DFT results

single adsorbed platinum atom on (111)-oriented copper strained 3% in biaxial tension
functional: r2SCAN+rVV10
nearest-neighbour distance to Cu at the saddle point for the most facile hop: 2.38 Å
hTS of the easiest hop (zero at the clean surface's outermost atom): 1.79 Å
net atomic charge from Bader analysis at the saddle of the easiest hop: -0.51 e
magnitude of the adatom's Hirshfeld spin moment at the transition state of the lowest-barrier hop: 0.00 μ_B